formula & symmetry & system & theory & remark & volumetric change [%] \\
\hline
Rh$_{4}$AuMg$_{3}$ & I4$_{1}$/amd & under an applied pressure of 7.5 GPa & r2SCAN & - & -4.414 \\
CdMgSTe & I-4m2 & at 2 GPa & r2SCAN & - & -2.932 \\
InAl$_{5}$SbAs$_{5}$ & P3m1 & under an applied pressure of 1 GPa & HSE06 & - & -1.400 \\
Mn6Si3Ge & R3m & at 3 GPa & PBEsol & - & -1.515 \\
ScCo$_{2}$C & P6$_{2}$22 & under an applied pressure of 5 GPa & r2SCAN & - & -2.273 \\
Cd$_{7}$S$_{5}$SeTe & R3m & under an applied pressure of 6 GPa & r2SCAN & - & -6.577 \\
TiMn$_{2}$Fe$_{5}$ & I4/mmm & under an applied pressure of 5 GPa & PBEsol & doubtful & -2.508 \\
AuSe$_{2}$Br$_{6}$ & P$\bar{1}$ & under an applied pressure of 1 GPa & r2SCAN+D3(BJ) & - & -6.211 \\
TlSe-type In$_{0.5}$Ga$_{0.5}$Se & - & under an applied pressure of 2 GPa & r2SCAN & - & -5.746 \\
TiNbMo$_{2}$O$_{6}$ & R3 & under an applied pressure of 5 GPa & r2SCAN & - & -2.471 \\
TiMo3S2Te6 & P3m1 & at 4.5 GPa & r2SCAN+rVV10 & - & -8.215 \\
2H-WTe$_{2}$ & - & under an applied pressure of 1 GPa & r2SCAN+rVV10 & - & -2.529 \\
ordered In$_{0.2}$Al$_{0.8}$As$_{0.8}$Sb$_{0.2}$ & I$\bar{4}$m2 & under an applied pressure of 8 GPa & r2SCAN & - & -9.170 \\
CS$_{14}$ & R$\bar{3}$m & under an applied pressure of 0.5 GPa & HSE06+D3 & - & -6.800 \\
BaCrO4 & I41/a & at 10 GPa & HSE06 & - & -11.03 \\
AlAuB4 & P6/mmm & at 3 GPa & r2SCAN & - & -1.691 \\
COS & R3m & under an applied pressure of 1.5 GPa & HSE06+D3 & - & -16.43 \\
Co4NiCu3 & R-3m & at 2.5 GPa & PBEsol & - & -1.187 \\
ordered Cd$_{0.4}$Zn$_{0.6}$Se$_{0.6}$Te$_{0.4}$ & R3m & under an applied pressure of 1.5 GPa & HSE06 & - & -2.754 \\
MgSn$_{5}$O$_{6}$ & P4mm & under an applied pressure of 6 GPa & rev-vdW-DF2 & - & -13.84 \\
ordered Zr$_{0.5}$Ti$_{0.5}$SeTe & P3m1 & under an applied pressure of 1.5 GPa & r2SCAN+D3(BJ) & - & -4.410 \\
MoSe$_{2}$ & P$\bar{6}$m2 & under an applied pressure of 2 GPa & HSE06+D3 & - & -4.601 \\
Pd$_{3}$Pt$_{2}$Ni$_{3}$ & R3m & under an applied pressure of 8 GPa & PBEsol & - & -3.199 \\
Pd$_{8}$Al & I4/mmm & under an applied pressure of 1.5 GPa & r2SCAN & - & -0.798 \\
Pb$_{2}$CdSnTe$_{4}$ & R3m & under an applied pressure of 1 GPa & HSE06 & - & -2.041 \\
C4H6N4O4 & R-3 & at 4 GPa & r2SCAN+D3(BJ) & - & -12.13 \\
TiSe$_{2}$ & P6$_{3}$mc & under an applied pressure of 3 GPa & r2SCAN+D3(BJ) & - & -6.765 \\
RuPt$_{2}$Ni$_{2}$Ga$_{5}$ & P4mm & under an applied pressure of 6 GPa & r2SCAN & - & -2.930 \\
Mn$_{2}$IrCo$_{2}$PdGa$_{2}$ & P$\bar{4}$m2 & under an applied pressure of 4 GPa & r2SCAN & - & -2.146 \\
ordered Sn$_{0.5}$Ge$_{0.125}$Si$_{0.375}$ & P3m1 & under an applied pressure of 2 GPa & r2SCAN & - & -3.370 \\
Sc$_{4}$RhCu$_{2}$In & R$\bar{3}$m & under an applied pressure of 4 GPa & r2SCAN & - & -3.682 \\
Zr$_{3}$Rh$_{2}$Ga$_{4}$ & P$\bar{6}$ & under an applied pressure of 8 GPa & r2SCAN & - & -4.805 \\